{"compound": "tetragonal NiPd₂Pt₂", "space_group": "I4/mmm, no. 139", "method": "r2SCAN", "unscreened Drude ħω_p [eV]": 6.66, "lowest bare plasma energy over all polarisations [eV]": 5.78, "lowest plasmon energy [eV]": 23.49, "−Re(ε)/Im(ε) at a wavelength of 633 nm": 0.92, "solar absorptance at zero transmittance [%]": 24, "T_vis of a 10 nm film [%]": 21}
{"compound": "orthorhombic MgZn₂S₃", "space_group": "Cmc2₁, no. 36", "method": "HSE06", "calculated energy band gap [eV]": 3.83}
{"compound": "Sr2PdAgP2", "space_group": "P-6m2", "method": "r2SCAN", "absorption cross section per unit volume of a small sphere in water from 400 to 700 nm [μm²/μm³]": 14, "absorption cross section per unit volume of a small sphere in water from 700 to 1350 nm [μm²/μm³]": 13}
{"compound": "orthorhombic Co₃Pt₂Ga₈", "space_group": "Cmmm, no. 65", "method": "r2SCAN", "mean Bader charge on cobalt atoms [e]": -0.45, "mean Bader charge on platinum atoms [e]": -1.24, "mean Bader charge on gallium atoms [e]": 0.48}
{"compound": "rhombohedral YNiCuAl", "space_group": "R3m, no. 160", "method": "r2SCAN", "unscreened Drude ħω_p [eV]": 5.52, "lowest bare plasma energy over all polarisations [eV]": 4.26, "lowest plasmon energy [eV]": 13.84, "−Re(ε)/Im(ε) at a wavelength of 633 nm": 0.36, "solar absorptance at zero transmittance [%]": 35, "T_vis of a 10 nm film [%]": 32}
{"compound": "Mg5Zn3In3", "space_group": "P1", "method": "r2SCAN", "Zn 3d PDOS at EF (states/eV/Zn atom)": 0.006, "In 5s PDOS at EF (states/eV/In atom)": 0.083, "In 5p PDOS at EF (states/eV/In atom)": 0.45}
{"compound": "monoclinic Ba₂PrWO₆", "space_group": "C2/m, no. 12", "method": "r2SCAN+U", "density-of-states mass of conduction electrons [mₑ]": 1.7, "effective DOS Nc (T = 300 K) [per cm³]": 5.4e+19, "energy of the next same-spin conduction band above the lowest conduction band [eV]": 0.15, "effective mass of holes [mₑ]": 3.1, "DOS effective mass m*_DOS (holes) [mₑ]": 3.9, "effective valence band density of states (300 K) [per cm³]": 1.9e+20}
{"compound": "monoclinic Rb₃Sr₂US₆", "space_group": "C2/m, no. 12", "method": "r2SCAN+rVV10", "splitting between the top valence band and the next same-spin band [eV]": 0.56, "energy distance to the opposite-spin VBM [eV]": 0.62}
{"compound": "tetragonal TiP₂S₆", "space_group": "P4₂/m, no. 84", "method": "r2SCAN shifted to the HSE06 gap", "refractive index extrapolated to infinite wavelength": 2.68, "electronic contribution to the dielectric constant": 7.18, "index of refraction n for 589 nm light": 3.63, "birefringence in the long-wavelength limit": 0.384, "Δn at 589 nm": 1.046, "direct absorption onset at α = 1 μm⁻¹ [eV]": 2.00}
{"compound": "tetragonal Mg₄Rh₅Ga", "space_group": "P4/mmm, no. 123", "method": "r2SCAN", "formation energy per atom [eV per atom]": -0.56}
{"compound": "monoclinic KAg(NO₃)₄", "space_group": "P2₁/c, no. 14", "method": "r2SCAN", "calculated energy band gap [eV]": 1.38}
{"compound": "rhombohedral Ag₃Sc₃AlSe₈", "space_group": "R3̄m, no. 166", "method": "r2SCAN", "optical dielectric constant (real part, 633 nm)": 9.4, "imaginary part of the dielectric function at 633 nm": 1.2}
{"compound": "tetragonal SrNi₂Si₂N", "space_group": "I4/mmm, no. 139", "method": "r2SCAN", "L*": 66, "CIELAB a* (+ red, − green)": -1, "b*": 5, "C* (CIELAB color)": 5}
{"compound": "orthorhombic YScHf₂N₄", "space_group": "Imma, no. 74", "method": "r2SCAN", "cell volume per atom [Å³/atom]": 12.2}
{"compound": "NbPdZn", "space_group": "Cmcm", "method": "r2SCAN", "cell volume per atom [Å³/atom]": 15.3}
{"compound": "LaAg3Se3", "space_group": "R-3", "method": "r2SCAN+rVV10", "energy separation between the two highest valence bands [eV]": 0.00}